{"compound": "cubic yttrium oxide", "space_group": "Ia-3", "system": "yttrium-site aluminum complexed with yttrium-site germanium, charge +1, on the Y site with 6 O at 2.28 Å and the Y site with 6 O at 2.25 to 2.33 Å, atom: Ge with 4 O at 1.78 to 1.83 Å, part of the defect", "method": "HSE06 ΔSCF on r²SCAN geometries", "remark": "such values missed their lab check", "Ge 2p binding energy minus that of germanium substituting for yttrium in charge state +1 [eV]": -0.19}
{"compound": "HfZrO4 (HZO)", "space_group": "Pc", "system": "hafnium-site magnesium complexed with oxygen-site nitrogen, polar orthorhombic phase, Hf and Zr in alternate (001) planes, charge +2, at a 3-fold site of O, C1 symmetry, local vibrational mode: the 2nd highest of 2, an asymmetric O-N-O stretch", "method": "r2SCAN", "remark": "its lab check passed, but had no case like this", "harmonic wavenumber shift Δν for ¹⁵N-for-¹⁴N substitution at the defect's nitrogen atom [cm^-1]": -18.3}